First-principles data

Formula & System & Functional & Remark & Solute segregation energy to the energetically preferred site from a substitutional site in bulk WSi2 (negative if bound) [eV] \\
\hline
Mg_W at the (112)[1-10] symmetric tilt grain boundary in C11b WSi2 & one solute atom per 0.82 nm² & RPBE & not checked against measurements & -1.18 \\